{"compound": "rhombohedral Rh₆Al₆SiGe₂", "space_group": "R-3, #148", "method": "MS0", "remark": "doubtful: it includes the strain energy of another functional's geometry", "energy of mixing from Rh2Al2Si and Rh2Al2Ge in the P-3m1 structure [meV/atom]": 0.229}